Calculated properties

Q: What does r2SCAN molecular dynamics give for one impact of a neutral 25 eV He atom on bare W(100) slab (incident along the normal, on a line that passes 1.81 Å from W at the top and 1.89 Å from W at the top, slab at 0 K) (remark: not checked against measurements; one trajectory, not a mean)?
A: The number of the slab's original bonds that stay broken between surviving atoms after relaxing is 6 and the new-bond count of the slab between retained atoms, after relaxing is 1.